formula	system	theory	remark	minimum segregation energy over all sites, relative to a substitutional site in bulk NiAl (negative if bound) [eV]
Sn→Ni substitution (Sn in place of Ni) at the Σ3 (112)[1-10] symmetric tilt GB in CsCl-structure NiAl	one segregated atom for every 0.80 nm² of boundary	RPBE	not checked against measurements	-0.67